Computed values

Cd2Mg2S3Te in R3m, neutral vacant Cd site (site 1 of 2), 32-atom cell; DFT-r2SCAN; mean outward shift of the defect site's first shell of neighbours -0.065 Å; largest shift of a host atom 0.174 Å